Computed values

| Crystal | Space group | Case | Method | Result |
|---|---|---|---|---|
| Cu5Sn2S7 | C2, monoclinic | under biaxial strain of +2.4% in the (100) plane | DFT (r2SCAN) | first-shell Cu bond distance (max.) 2.339 Å; perpendicular strain ε⊥ along the (100) normal -2.828 % |
| stannite ZnCu2GeSe4 | I-42m, tetragonal | +3% axial strain in the [110] direction | GAM | total energy per atom referenced to zero strain 4.000 meV atom⁻¹; uniaxial stress (tension positive) 1.846 GPa |
| LaHBrI | P-3m1 | - | evGW0@r²SCAN | calculated bandgap energy 6.49 eV |
| PdRhV2 | P4/mmm, tetragonal | - | HISS | calculated bandgap energy 0.00 eV |